formula	symmetry	method	remark	magnetic moment per atom [μB per atom]
CaReF6	R-3	DFT-r2SCAN	-	0.0
sodium phosphide (Na3P)	P6_3cm, hexagonal	HSEsol	-	0.0
manganese platinum rhodium selenide (MnPtRh2Se6)	R-3, rhombohedral	r2SCAN+rVV10	-	0.0
KCaBe3F9	P-6c2	r2SCAN0	-	0.0
silver manganese chloride (AgMnCl3)	C2/m, monoclinic	r2SCAN+U+rVV10	-	0.0
chromium tungsten oxide (CrWO4)	P-1, triclinic	DFT-PBE	-	0.0
Rb3FeO4	Imm2	r2SCAN+U	-	0.4
cesium manganese bromide (CsMn3Br6)	I4/mmm, tetragonal	r2SCAN+U+rVV10	-	0.0
Sr2As2O3Se2	C2/c, monoclinic	DFT-r2SCAN	-	0.0
intermetallic BaSr2CaZn4	Pmmn, orthorhombic	DFT-r2SCAN	-	0.0
TlSbSe2	R3m, rhombohedral	DFT-r2SCAN	-	0.0
LuO2H	R-3m, rhombohedral	r2SCANh	-	0.0
Pt2SeBr2	Immm, orthorhombic	r2SCAN+rVV10	-	0.0
intermetallic Ca2Au2Pb	P4/mbm, tetragonal	DFT-PBE	-	0.0
K2ZnCoF6	P4/mmm	r2SCAN+U	-	0.0
lithium magnesium cadmium antimonide (Li2MgCdSb2)	P-4m2, tetragonal	DFT-HSE06	-	0.0
lithium magnesium beryllium hydride (LiMgBeH5)	P-1, triclinic	DFT-r2SCAN	-	0.0
MgAl2S4	R-3m	DFT-PBE	-	0.0
vanadium molybdenum fluoride (VMoF6)	R-3, rhombohedral	r2SCAN+rVV10	-	0.6
hafnium titanium oxide (Hf2TiO6)	P2_1/c, monoclinic	DFT-HSE06	-	0.0
Ce2SbN2	I4/mmm	DFT-PBE	-	0.0
MnLi2OSe	P4_2/mmc, tetragonal	DFT-r2SCAN	-	0.0
tetragonal BiCoO3	P4mm	r2SCAN+U	-	0.0
Gd2Y3P4	R-3m	DFT-r2SCAN	-	0.0
Lu2YPt2	P42/mnm	DFT-r2SCAN	-	0.0
rubidium manganese fluoride (Rb3Mn4F12)	Pmmm, orthorhombic	DFT-r2SCAN	the magnetic order is undecided	1.0
V3SiB4	Pmmm, orthorhombic	DFT-PBE	-	0.0
manganese vanadium chloride (Mn2VCl6)	P-31m, trigonal	DFT-PBE	-	0.8
BiSbO3	Imma	DFT-PBE	-	0.0
cadmium thallium arsenide (CdTlAs)	P4/nmm, tetragonal	r2SCAN+rVV10	-	0.0
lanthanum niobium nitride (La4Nb2N7)	P4/mmm, tetragonal	DFT-r2SCAN	-	0.0
barium calcium titanium oxide (BaCaTi2O6)	I4mm, tetragonal	DFT-r2SCAN	-	0.0